We ran r2SCAN on a V_As–H complex near the interface of Al2O3 with As-terminated GaAs(001) (depth 0.7 Å in the GaAs, upper As-terminated (001) face against Al2O3, interface 1) (remark: one site in one model; the glass itself may hold the carrier; includes a wider rearrangement of the stack; its depth differs with its charge; the same calculation in HSE06 missed its lab check) and found that its E(-1/-2) − E_V, with E_V of GaAs is 0.62 eV.
We ran HSE06 on a Ga vacancy near the HfO2/GaAs(110) interface (distance 3.3 Å into GaAs from interface 2, (110) lower face of GaAs meeting HfO2, site coordinated by 4 As) (remark: one site in one model; the defect moves or rebonds away from this site; not converged with the cell's size; this method missed its lab check) and found that its E(+3/+1) − E_V, with E_V of GaAs is 0.12 eV, its thermodynamic transition level (+3/+1), energy below the conduction band edge of GaAs is 1.13 eV, its (+3/+1) charge transition level above the VBM of amorphous HfO2 is 3.26 eV and its E_CBM(a-HfO2) − ε(+3/+1) is 2.30 eV.